With r²SCAN, we obtain for B2InLa2Rh5 (space group No. 127) a unscreened plasma energy of free electrons of 4.15 eV, a least unscreened plasma energy over polarisations of 3.66 eV, a lowest plasmon of 12.72 eV, a sunlight absorbed by an opaque piece of 50 %, a daylight through a 10 nm film of 30 % and a width of hyperbolic range of 0.00 eV. With r²SCAN, we obtain for Al3CuGe2Ti3 (space group No. 189) a field gradient Vzz (Ge) of -3.30 ×10²¹ V/m², a field gradient's asymmetry (Ge) of 0.00, a quadrupole coupling size (Ge) of 15.6 MHz and a highest NQR line (Ge) of 2.61 MHz. With r²SCAN, we obtain for PtYZn2 (space group No. 63) a states at Fermi level with spin-orbit coupling of 0.53 per eV per atom and a cohesive energy with spin-orbit coupling of 3.82 eV/atom. Calculations on LaRhY (space group No. 14) with r²SCAN yield a wavelength (dip in reflectance) of 470 nm and a reflectance (dip in reflectance) of 41 %. With r²SCAN, we obtain for Sr2NiZn3Ga4 (space group P-4m2) an absorption of a small sphere in water (400 to 700 nm) of 20 μm²/μm³ and an absorption of a small sphere in water (700 to 1350 nm) of 5.1 μm²/μm³. With r²SCAN, we obtain for Co8FeSc3 (space group No. 160) a mean Bader charge (Sc) of 1.49 e, a mean Bader charge (Fe) of 0.17 e and a mean Bader charge (Co) of -0.58 e. With r²SCAN, we obtain for Hf2Ni2Si3 (space group Cmcm) a unscreened plasma energy of free electrons of 2.45 eV, a least unscreened plasma energy over polarisations of 1.81 eV, a lowest plasmon of 19.34 eV, a sunlight absorbed by an opaque piece of 46 %, a daylight through a 10 nm film of 21 % and a width of hyperbolic range of 0.00 eV. Calculations on AlGa5V4 (space group No. 83) with r²SCAN (remark: metallic, and in good metals electrons carry most of the heat) yield a bulk over shear modulus of 1.61, a longitudinal sound speed of 5.78 km/s, a transverse sound speed of 3.37 km/s, a mean sound speed of 3.74 km/s, a Debye temperature of 458 K and a minimum lattice thermal conductivity of 1.2 W/(m K). Calculations on FeMn3O14Sr6 (space group No. 38) with HSE yield a calculated band gap of 0.00 eV. With r²SCAN, we obtain for Ca3Mg7Rh4 (space group No. 12) a mean Bader basin volume (Ca) of 14.8 Å³, a mean Bader basin volume (Mg) of 9.0 Å³ and a mean Bader basin volume (Rh) of 46.1 Å³. With r²SCAN, we obtain for Li5Na2Sn4 (space group No. 166) an absorption of a small sphere in water (400 to 700 nm) of 13 μm²/μm³ and an absorption of a small sphere in water (700 to 1350 nm) of 9.9 μm²/μm³. Calculations on Al3Ga5Sr2 (space group No. 72) with r²SCAN yield a nearest neighbours (Ga–Al) of 2.55 Å, a nearest neighbours (Ga–Ga) of 2.63 Å and a nearest neighbours (Sr–Ga) of 3.34 Å. Calculations on IrTiZn (space group No. 164) with r²SCAN yield an interband ε2 (3 eV) of 18 and an interband ε2 (5 eV) of 13. Calculations on SrCa3Ag8 (space group R3m) with r²SCAN yield a shear modulus of 15.5 GPa, a Young's modulus of 42.8 GPa, a Poisson ratio of 0.38, a density of 6.56 g/cm³, a hydrostatic bulk modulus of 57.4 GPa and a universal anisotropy index of 0.31. With r²SCAN, we obtain for Hf2IrRu (space group No. 63) a states at the Fermi level of 0.47 per eV per atom. Calculations on NiO6Sr2Te (space group No. 14) with r²SCAN+U yield a field gradient Vzz (Sr) of -3.66 ×10²¹ V/m², a field gradient's asymmetry (Sr) of 0.47, a quadrupole coupling size (Sr) of 27.0 MHz, a highest NQR line (Sr) of 4.41 MHz, a field gradient Vzz (Ni) of 0.199 ×10²¹ V/m² and a field gradient's asymmetry (Ni) of 0.84.